## O₂Si≡Si• centre near the SiO2/Si(110) interface, 1.4 Å into the amorphous SiO2 from interface 1, total charge 0, reaction: Si-F + H2O → Si-OH + HF
RPBE results
remark: one path at one site in one model; a route with other bond changes is lower; not checked against measurements
forward reaction barrier: 1.77 eV